Computed values

Calculations on RhZn₄Ga (space group No. 15) with r²SCAN yield a plasma frequency of 3.66 eV, a rms Fermi velocity of 5.90 ×10⁵ m/s, a resistivity times mean free path of 23.5 ×10⁻¹⁶ Ω m², a lowest plasma frequency of 3.51 eV, a highest plasma frequency of 3.87 eV and a resistivity times mean free path along best axis of 21.9 ×10⁻¹⁶ Ω m². With r²SCAN, we obtain for Pd₃CuTe (space group No. 11) a plasma frequency of 4.06 eV, a rms Fermi velocity of 4.78 ×10⁵ m/s, a resistivity times mean free path of 15.0 ×10⁻¹⁶ Ω m², a lowest plasma frequency of 3.11 eV, a highest plasma frequency of 5.02 eV and a resistivity times mean free path along best axis of 10.2 ×10⁻¹⁶ Ω m². With r²SCAN, we obtain for VGe2 (space group Fddd) a plasma frequency of 3.37 eV, a rms Fermi velocity of 3.95 ×10⁵ m/s, a resistivity times mean free path of 18.9 ×10⁻¹⁶ Ω m², a lowest plasma frequency of 3.15 eV, a highest plasma frequency of 3.61 eV and a resistivity times mean free path along best axis of 15.7 ×10⁻¹⁶ Ω m². With r2SCAN+rVV10, we obtain for Y₆IrSb₂ (space group No. 189) a plasma frequency of 1.92 eV, a rms Fermi velocity of 3.00 ×10⁵ m/s, a resistivity times mean free path of 42.7 ×10⁻¹⁶ Ω m², a lowest plasma frequency of 1.44 eV, a highest plasma frequency of 2.63 eV and a resistivity times mean free path along best axis of 24.9 ×10⁻¹⁶ Ω m². With r²SCAN, we obtain for EuAg₄Sb₂ (space group No. 166) a plasma frequency of 2.79 eV, a rms Fermi velocity of 5.42 ×10⁵ m/s, a resistivity times mean free path of 37.0 ×10⁻¹⁶ Ω m², a lowest plasma frequency of 2.71 eV, a highest plasma frequency of 2.96 eV and a resistivity times mean free path along best axis of 35.4 ×10⁻¹⁶ Ω m². With r²SCAN, we obtain for Zr₄FeRh (space group No. 97) a plasma frequency of 2.81 eV, a rms Fermi velocity of 2.40 ×10⁵ m/s, a resistivity times mean free path of 16.9 ×10⁻¹⁶ Ω m², a lowest plasma frequency of 2.79 eV, a highest plasma frequency of 2.85 eV and a resistivity times mean free path along best axis of 16.8 ×10⁻¹⁶ Ω m². With r²SCAN, we obtain for La₃Sc₂Ge₃ (space group No. 193) a plasma frequency of 1.76 eV, a rms Fermi velocity of 2.28 ×10⁵ m/s, a resistivity times mean free path of 40.8 ×10⁻¹⁶ Ω m², a lowest plasma frequency of 1.61 eV, a highest plasma frequency of 2.03 eV and a resistivity times mean free path along best axis of 33.1 ×10⁻¹⁶ Ω m². Calculations on ordered Hf₀.₇₅Zr₀.₂₅ (space group No. 44) with r²SCAN yield a plasma frequency of 4.07 eV, a rms Fermi velocity of 4.76 ×10⁵ m/s, a resistivity times mean free path of 14.7 ×10⁻¹⁶ Ω m², a lowest plasma frequency of 4.06 eV, a highest plasma frequency of 4.08 eV and a resistivity times mean free path along best axis of 13.5 ×10⁻¹⁶ Ω m².